Calculated properties

formula & symmetry & case & functional & remark & ⁴⁵Sc isotropic hfc constant [MHz] & anisotropic hyperfine constant b of ⁴⁵Sc (A∥ = a + 2b) [MHz] \\
\hline
4H-carborundum & P6_3mc & Si-site Sc next to Si-site As, 4H polytype, charge +1, spin 1/2, on the hexagonal site of Si and the quasi-cubic site of Si, about Cs symmetry, nucleus: Sc with 5 C at 2.09 to 2.89 Å, part of the defect, 2.16 Å from the atom with the most spin & DD-PBE0 on HSE06 geometries & transition-metal guests' couplings missed their lab check & 40.0 & 30.6 \\
GaN (gallium mononitride) & - & Ga-site Sc next to Ga-site Li, charge 0, spin 1, about Cs symmetry, nucleus: Sc with 4 N at 2.02 to 2.11 Å, part of the defect, 4.61 Å from the atom with the most spin & r2SCAN on HSE06 geometries & transition-metal guests' couplings missed their lab check & 2.60 & 1.99 \\
monoclinic hafnium(IV) oxide & P2_1/c & Hf-site Sc next to Hf-site Lu, charge -1, spin 1/2, about C1 symmetry, nucleus: Sc with 7 O at 2.06 to 2.25 Å, part of the defect, 2.1 Å from the atom with the most spin & hybrid DFT (HSE06) & transition-metal guests' couplings missed their lab check; this charge is never the stable one & -15.0 & 0.46 \\
AlN (aluminium nitride) & - & Al-site vacancy next to Al-site Sc, charge -2, spin 1/2, about C1 symmetry, nucleus: Sc with 5 N at 1.93 to 2.72 Å, part of the defect, 4.36 Å from the atom with the most spin & PBEsol on HSE06 geometries & transition-metal guests' couplings missed their lab check & -0.83 & -0.36 \\
ordered Hf0.5Zr0.5O2 & Pc & Hf-site Sc next to Hf-site Ga, polar orthorhombic phase, Hf and Zr in alternate (001) planes, charge -1, spin 1/2, about C1 symmetry, nucleus: Sc with 7 O at 2.05 to 2.41 Å, part of the defect, 2.41 Å from the atom with the most spin & hybrid DFT (HSE06) & transition-metal guests' couplings missed their lab check; this charge is never the stable one & -8.15 & 0.71 \\
monoclinic zirconium(IV) oxide & - & Zr-site Sc, charge 0, spin 1/2, about C1 symmetry, nucleus: Sc with 7 O at 2.06 to 2.35 Å, part of the defect, 2.2 Å from the atom with the most spin & r2SCAN on HSE06 geometries & transition-metal guests' couplings missed their lab check; a lower, rearranged state exists & -14.1 & -0.29 \\